clean Rh(111) surface, reaction [C6H6N]* + HfCl4 → Cl* + [C6H6N]HfCl3 at a full inhibitor layer of aniline (bound by aniline → C6H6N* + ½ H2; 3.0 per nm²), supercell area 0.99 nm², p_gas = 10 Pa | transition-state theory on r2SCAN+rVV10 (remark: not checked against measurements; from a constrained structure, not a true saddle; r2SCAN+rVV10's magnetism here may be an artefact; the separated products may be too high; with estimated vibrations) | base-10 logarithm of the per-site net rate in s⁻¹ at 150 °C, assuming no competing reactions: 4.0 | base-10 logarithm of the per-site net rate in s⁻¹ at 250 °C, assuming no competing reactions: 3.6 | base-10 logarithm of the per-site net rate in s⁻¹ at 350 °C, assuming no competing reactions: 3.7
clean Pt(111) surface, reaction HfCp(NMe2)3 → C11H22HfN3* + H* (by C-H scission; HfCp(NMe2)3 = (cyclopentadienyl)tris(dimethylamido)hafnium), supercell area 1.07 nm², p_gas = 10 Pa | transition-state theory on r2SCAN+rVV10 (remark: this method missed its lab check on sticking probabilities; its electronic state is in doubt; with estimated vibrations) | base-10 logarithm of the per-site net rate in s⁻¹ at 150 °C, assuming no competing reactions: 4.1 | base-10 logarithm of the per-site net rate in s⁻¹ at 250 °C, assuming no competing reactions: 4.1 | base-10 logarithm of the per-site net rate in s⁻¹ at 350 °C, assuming no competing reactions: 4.0 | base-10 logarithm of the per-site net rate in s⁻¹ at 450 °C, assuming no competing reactions: 4.0